Computed values

| Compound | Space group | System | Method | Result |
|---|---|---|---|---|
| Ca-Ru-Ga compound Ca2RuGa | R3m, rhombohedral | - | HSE03 | DOS within ~0.4 eV of EF 0.576 states/eV per atom |
| ErCrO4 | I41/a | - | DFT-PBEsol | DOS within ~0.4 eV of EF 1.127 states/eV per atom; maximum spin magnetic moment on a single atom 2.681 μB |
| Cs₅KBi₂ | P6̄m2, No. 187 | Rb on the K site, 1 of 4 replaced | DFT-PBEsol | DOS within ~0.4 eV of EF 0.539 states/eV per atom |
| TiNbW4N6 (titanium niobium tungsten nitride) | Pmm2, orthorhombic | point defect P_{N} (site 1 of 4), 1 in 12 | DFT-PBEsol | substitution energy 2.20 eV |